Simulation summary

crystal	symmetry	case	functional	result
β-FeSO4	-	+3% uniaxial strain along [001], other dimensions held	GGA-PBEsol	⟨dNN⟩ 1.572 angstrom; shortest center-to-vertex distance in the S coordination polyhedron 1.477 angstrom; longest S–neighbour distance in the first coordination sphere 1.514 angstrom
Pb2Sn2I7Br	-	sheet, +1% biaxial strain in its plane	GGA-PBE	⟨dNN⟩ 3.179 angstrom; out-of-plane distance between the outermost atoms 3.717 angstrom; shortest center-to-vertex distance in the I coordination polyhedron 3.221 angstrom; longest I–neighbour distance in the first coordination sphere 3.288 angstrom
RuBi2	Pnnm	on the lattice of RuSb2	r²SCAN	⟨dNN⟩ 2.618 angstrom; average of the 6 shortest interatomic distances from the Bi site 2.887 angstrom
fluorite-type NiSi2	-	+1.8% shear strain between [001] and [110]	GGA-PBEsol	⟨dNN⟩ 2.324 angstrom; shortest center-to-vertex distance in the Si coordination polyhedron 2.324 angstrom; longest Si–neighbour distance in the first coordination sphere 2.344 angstrom
CuPt	P4/mmm	+0.75% shear strain between [100] and [001]	r²SCAN	⟨dNN⟩ 2.569 angstrom; shortest center-to-vertex distance in the Pt coordination polyhedron 2.624 angstrom; longest Pt–neighbour distance in the first coordination sphere 2.828 angstrom
SnO2	P42/nmc	on the lattice of TiO2	GGA-PBE	⟨dNN⟩ 1.983 angstrom; average of the 4 shortest interatomic distances from the Sn site 1.983 angstrom
LiCd2Al2	P4/nmm	on the lattice of LiAg2Al2	GGA-PBEsol	⟨dNN⟩ 2.647 angstrom; mean distance between the Cd site and its first-shell neighbors 2.748 angstrom
Bi7AsTe4	P3m1	on the lattice of Bi7AsSe4	PBE+D3(BJ)	⟨dNN⟩ 3.011 angstrom; mean distance between the Te site and its first-shell neighbors 3.106 angstrom